Calculated properties

Q: What does PET-MAD-S 1.6 (machine-learned potential) give for vanadium at the tantalum position in TiTaNb2C2 (No. 156) (1 out of 4)?
A: The substitutional energy is 0.48 eV.

Task: estimate the LDA result for a (111)-oriented slab of PtIn2 (~15 Å thick).
Answer: mean density of states in a window of roughly ±0.2 eV centred on EF 0.404 states/eV per atom

Task: estimate the PBEsol result for the Mg_Na defect in NaZnH3 (No. 221) (1 out of 8).
Answer: mean density of states in a window of roughly ±0.4 eV centred on EF 0.040 states/eV per atom

Task: estimate the PBE result for AgInTe2 (No. 160) (remark: doubtful).
Answer: average vF 3.264 10⁵ m/s